cubic AgIr (Pm-3m, no. 221) | DFT-LDA | density of states within about 0.2 eV of the Fermi level: 1.624 states/eV per atom | mean Fermi velocity: 3.523 10⁵ m/s
Cr3Si-type PtMo3 | GGA-PBEsol (remark: doubtful) | density of states within about 0.2 eV of the Fermi level: 0.904 states/eV per atom
tetragonal V5W4Nb (P4/mmm, no. 123) | DFT-LDA (remark: doubtful) | density of states within about 0.2 eV of the Fermi level: 0.932 states/eV per atom
Zr2WAl2 (P4/mbm), on the lattice of Zr2WSi2 | vdW-DF3-opt1 | density of states within about 0.2 eV of the Fermi level: 0.699 states/eV per atom
gamma-AlTi (P4/mmm, no. 123), +1.5% shear strain between [110] and [001] | LDA (VWN) | density of states within about 0.2 eV of the Fermi level: 0.939 states/eV per atom | mean Fermi velocity: 3.585 10⁵ m/s
Cu2Ge2PBi3 (C2) | HSE | density of states within about 0.2 eV of the Fermi level: 0.111 states/eV per atom
hexagonal AlInV4C2 (P-6m2, no. 187), at 9 GPa | GGA-PBEsol | density of states within about 0.2 eV of the Fermi level: 0.571 states/eV per atom
hexagonal AuV4AsO2 (P-6m2, no. 187), on the lattice of Ti4AuAsO2 | r²SCAN | density of states within about 0.2 eV of the Fermi level: 1.124 states/eV per atom